First-principles data

At the vdW-DF2 level, C incorporated on the As sublattice (next to 2 Al and 2 Ga) in Ga5Al3As2Sb6 in Pm (1-in-4 replacement) shows a substitution energy of 2.44 eV.